A Ga atom (neighbours O at 1.85, 1.85, 1.87 and 1.88 Å; nearest metal Ga at 2.85 Å; 2.23 Å from the defect) at an O vacancy (charge +2; the missing O was bonded to 3 Ga; nearest metals Ga at 2.2 Å, Ga at 2.5 Å, Ga at 2.5 Å, Ga at 3.0 Å and Ga at 3.6 Å) in amorphous form of Ga$_{2}$O$_{3}$ was studied in LAK ΔSCF on r2SCAN geometries (remark: not checked against measurements; a learned potential made the glass; without the cell's charged background, about 0.2 eV higher per unit of positive charge), where its core-level Ga 2p binding-energy shift (relative to its element's mean in the defect-free film) equals 0.65 eV.

Within r2SCAN ΔSCF on r2SCAN+rVV10 geometries, a Ga atom (bonded to 3 C, and to O of the surface) of intact adsorbed GaMe3 on pristine anatase TiO$_{2}$(101) (coverage 0.86 per nm²) (remark: not checked against measurements) is found to have a core-level Ga 2p3/2 binding-energy shift (relative to Ga bonded to 3 C in gaseous GaMe3) of -1.79 eV, an initial-state part of the Ga 2p3/2 shift (relative to Ga bonded to 3 C in gaseous GaMe3) of -0.42 eV and a final-state (screening) part of the Ga 2p3/2 shift (relative to Ga bonded to 3 C in gaseous GaMe3) of -1.37 eV.

An ordered monolayer of the phosphonic acid C6H2F5O3P (R-PO(OH)2 → RPO3H* + ½ H2, R = pentafluorophenyl) on clean RuAl(110) surface (3.99 molecules per nm², 2 per cell) was studied in rev-vdW-DF2 (remark: not checked against measurements; r2SCAN+rVV10's magnetism here may be an artefact), where its reaction energy per molecule (from the uncoated surface and the gas, negative if favourable) equals -2.34 eV, its reaction energy per area (from the uncoated surface and the gas, negative if favourable) equals -9.3 eV/nm² and its work function of the uncoated surface equals 4.95 eV.

Within ωB97M-V without VV10//ωB97X-D3(BJ), gaseous BCpMe2 (name: (cyclopentadienyl)dimethylborane) is found to have a dipole moment of 0.45 D.